{"compound": "ordered Mg0.25Zn0.75O", "space_group": "P-43m", "method": "PBEsol", "G_Hill [GPa]": 40.30, "Hill-averaged Young's modulus [GPa]": 110.2, "maximum phonon frequency at Γ (simulation cell) [cm-1]": 532.4, "enthalpy of mixing ΔH_mix from the F-43m end members ZnO and MgO [meV/atom]": -9.720, "isotropic Poisson ratio (VRH)": 0.367, "longitudinal sound velocity v_l (polycrystalline) [km s⁻¹]": 6.213}
{"compound": "RbMg4P2Bi", "space_group": "P4/mmm", "method": "PET-OMat-S (machine-learned potential)", "G_Hill [GPa]": 8.39, "Hill-averaged Young's modulus [GPa]": 22.62, "elastic modulus C11 [GPa]": 69.08, "elastic modulus C12 [GPa]": 13.37, "elastic modulus C13 [GPa]": 8.77, "elastic modulus C33 [GPa]": 35.45}
{"compound": "Ga2CuLaMg", "space_group": "I-4m2", "method": "MACE-MPA-0 (machine-learned potential)", "G_Hill [GPa]": 30.74, "Hill-averaged Young's modulus [GPa]": 78.71, "elastic modulus C11 [GPa]": 91.29, "elastic modulus C12 [GPa]": 41.46, "elastic modulus C13 [GPa]": 48.07, "elastic modulus C33 [GPa]": 79.99}
{"compound": "SnZrRa2O6", "space_group": "Fm-3m", "method": "PET-MAD-S 1.6 (machine-learned potential)", "G_Hill [GPa]": 88.51, "Hill-averaged Young's modulus [GPa]": 220.1, "elastic modulus C11 [GPa]": 265.8, "elastic modulus C12 [GPa]": 81.35, "elastic modulus C44 [GPa]": 86.14, "isotropic Poisson ratio (VRH)": 0.243}
{"compound": "Mg2AsPSe6", "space_group": "R3", "method": "rVV10", "G_Hill [GPa]": 16.64, "Hill-averaged Young's modulus [GPa]": 41.87, "maximum phonon frequency at Γ (simulation cell) [cm-1]": 404.2, "enthalpy of mixing ΔH_mix from the R-3 end members MgPSe3 and MgAsSe3 [meV/atom]": 3.661, "isotropic Poisson ratio (VRH)": 0.258}
{"compound": "ordered ZnSe0.25Te0.75", "space_group": "Amm2", "method": "PET-OMAD-S (machine-learned potential)", "G_Hill [GPa]": 23.41, "Hill-averaged Young's modulus [GPa]": 60.96, "isotropic Poisson ratio (VRH)": 0.302, "longitudinal sound velocity v_l (polycrystalline) [km s⁻¹]": 3.823, "transverse sound velocity v_t of the polycrystalline aggregate [km s⁻¹]": 2.035, "Θ_D (elastic) [K]": 226.9}
{"compound": "Sc3Rh3FeCo2Cd3", "space_group": "Imm2", "method": "PET-OMat-S (machine-learned potential)", "G_Hill [GPa]": 35.41, "Hill-averaged Young's modulus [GPa]": 96.77, "maximum phonon frequency at Γ (simulation cell) [cm-1]": 221.6, "enthalpy of mixing ΔH_mix from the F-43m end members ScRhFeCd and ScRhCoCd [meV/atom]": -0.984, "isotropic Poisson ratio (VRH)": 0.366, "longitudinal sound velocity v_l (polycrystalline) [km s⁻¹]": 4.545}
{"compound": "Al2Ni2VTa", "space_group": "P-4m2", "method": "MACE-MPA-0 (machine-learned potential)", "G_Hill [GPa]": 51.47, "Hill-averaged Young's modulus [GPa]": 137.6, "elastic modulus C11 [GPa]": 211.3, "elastic modulus C12 [GPa]": 113.7, "elastic modulus C13 [GPa]": 98.04, "elastic modulus C33 [GPa]": 225.6}
{"compound": "NaLi2P", "space_group": "R3m", "method": "PBEsol", "G_Hill [GPa]": 18.93, "Hill-averaged Young's modulus [GPa]": 45.59, "elastic modulus C11 [GPa]": 86.56, "elastic modulus C12 [GPa]": 15.75, "elastic modulus C13 [GPa]": 1.90}
{"compound": "Ga6Ca4O13", "space_group": "I-43m", "method": "PBEsol", "G_Hill [GPa]": 26.37, "Hill-averaged Young's modulus [GPa]": 72.27, "elastic modulus C11 [GPa]": 122.7, "elastic modulus C12 [GPa]": 77.64, "elastic modulus C44 [GPa]": 29.31}
{"compound": "VPtGa", "space_group": "P-62m", "method": "MACE-MPA-0 (machine-learned potential)", "G_Hill [GPa]": 55.54, "Hill-averaged Young's modulus [GPa]": 147.7, "elastic modulus C11 [GPa]": 256.7, "elastic modulus C12 [GPa]": 155.8, "elastic modulus C13 [GPa]": 88.69, "elastic modulus C33 [GPa]": 176.3}
{"compound": "Ga2AlMoSc2", "space_group": "C2/m", "method": "PET-OMAD-S (machine-learned potential)", "G_Hill [GPa]": 55.52, "Hill-averaged Young's modulus [GPa]": 141.1, "maximum phonon frequency at Γ (simulation cell) [cm-1]": 390.4, "enthalpy of mixing ΔH_mix from the R-3m end members Sc2MoAl3 and Sc2MoGa3 [meV/atom]": -7.768, "isotropic Poisson ratio (VRH)": 0.271, "longitudinal sound velocity v_l (polycrystalline) [km s⁻¹]": 5.591}
{"compound": "GaSc4B3O12", "space_group": "P-1", "method": "PBEsol", "G_Hill [GPa]": 27.14, "Hill-averaged Young's modulus [GPa]": 73.01, "isotropic Poisson ratio (VRH)": 0.345, "longitudinal sound velocity v_l (polycrystalline) [km s⁻¹]": 5.747, "transverse sound velocity v_t of the polycrystalline aggregate [km s⁻¹]": 2.796}
{"compound": "Al5P2AsSb2", "space_group": "R3m", "method": "MACE-MPA-0 (machine-learned potential)", "G_Hill [GPa]": 30.99, "Hill-averaged Young's modulus [GPa]": 81.37, "elastic modulus C11 [GPa]": 116.9, "elastic modulus C12 [GPa]": 49.46, "elastic modulus C13 [GPa]": 47.63, "elastic modulus C33 [GPa]": 129.8}
{"compound": "Sc2C3N6", "space_group": "C2/m", "method": "PET-OMAD-S (machine-learned potential)", "G_Hill [GPa]": 56.82, "Hill-averaged Young's modulus [GPa]": 147.2, "isotropic Poisson ratio (VRH)": 0.295, "longitudinal sound velocity v_l (polycrystalline) [km s⁻¹]": 8.143, "transverse sound velocity v_t of the polycrystalline aggregate [km s⁻¹]": 4.390, "Θ_D (elastic) [K]": 661.0}
{"compound": "SrCu4In", "space_group": "F-43m", "method": "SevenNet-0 (machine-learned potential)", "G_Hill [GPa]": 16.31, "Hill-averaged Young's modulus [GPa]": 45.80, "elastic modulus C11 [GPa]": 97.11, "elastic modulus C12 [GPa]": 70.57, "elastic modulus C44 [GPa]": 18.73, "isotropic Poisson ratio (VRH)": 0.404}
{"compound": "In2Ga2AlSb5", "space_group": "Imm2", "method": "PBEsol", "G_Hill [GPa]": 25.81, "Hill-averaged Young's modulus [GPa]": 65.60, "isotropic Poisson ratio (VRH)": 0.271, "hardness (Vickers, empirical estimate) [GPa]": 3.897, "longitudinal sound velocity v_l (polycrystalline) [km s⁻¹]": 3.904, "transverse sound velocity v_t of the polycrystalline aggregate [km s⁻¹]": 2.188}
{"compound": "ordered Sn0.7Si0.3", "space_group": "R3m", "method": "r2SCAN", "G_Hill [GPa]": 31.63, "Hill-averaged Young's modulus [GPa]": 78.99, "elastic modulus C11 [GPa]": 97.64, "elastic modulus C12 [GPa]": 32.40, "elastic modulus C13 [GPa]": 25.40, "elastic modulus C33 [GPa]": 109.9}
{"compound": "BaCa3Si8", "space_group": "R32", "method": "HISS", "G_Hill [GPa]": 31.99, "Hill-averaged Young's modulus [GPa]": 82.92, "maximum phonon frequency at Γ (simulation cell) [cm-1]": 457.4, "enthalpy of mixing ΔH_mix from the P4332 end members BaSi2 and CaSi2 [meV/atom]": 7.337, "isotropic Poisson ratio (VRH)": 0.296, "longitudinal sound velocity v_l (polycrystalline) [km s⁻¹]": 6.076}
{"compound": "SrCd3C4N8", "space_group": "R-3m", "method": "PBEsol", "G_Hill [GPa]": 21.28, "Hill-averaged Young's modulus [GPa]": 59.02, "elastic modulus C11 [GPa]": 107.4, "elastic modulus C12 [GPa]": 53.20, "elastic modulus C13 [GPa]": 72.22, "elastic modulus C33 [GPa]": 229.2}
{"compound": "Mg6Ca2SrSb6", "space_group": "P-31m", "method": "PET-OMat-S (machine-learned potential)", "G_Hill [GPa]": 24.65, "Hill-averaged Young's modulus [GPa]": 61.23, "maximum phonon frequency at Γ (simulation cell) [cm-1]": 245.8, "enthalpy of mixing ΔH_mix from the P-3m1 end members CaMg2Sb2 and SrMg2Sb2 [meV/atom]": 3.322, "isotropic Poisson ratio (VRH)": 0.242, "longitudinal sound velocity v_l (polycrystalline) [km s⁻¹]": 4.301}
{"compound": "Zn2GaBiO6", "space_group": "R3", "method": "PBEsol", "G_Hill [GPa]": 66.72, "Hill-averaged Young's modulus [GPa]": 177.3, "elastic modulus C11 [GPa]": 293.9, "elastic modulus C12 [GPa]": 146.5, "elastic modulus C13 [GPa]": 112.5}
{"compound": "TaIr5", "space_group": "C2/m", "method": "MACE-MPA-0 (machine-learned potential)", "G_Hill [GPa]": 196.0, "Hill-averaged Young's modulus [GPa]": 500.1, "isotropic Poisson ratio (VRH)": 0.276, "longitudinal sound velocity v_l (polycrystalline) [km s⁻¹]": 5.472, "transverse sound velocity v_t of the polycrystalline aggregate [km s⁻¹]": 3.044, "Θ_D (elastic) [K]": 409.7}
{"compound": "AlYLu2O6", "space_group": "R-3", "method": "PET-OMAD-S (machine-learned potential)", "G_Hill [GPa]": 66.86, "Hill-averaged Young's modulus [GPa]": 172.0, "elastic modulus C11 [GPa]": 279.6, "elastic modulus C12 [GPa]": 127.4, "elastic modulus C13 [GPa]": 64.80, "elastic modulus C33 [GPa]": 181.9}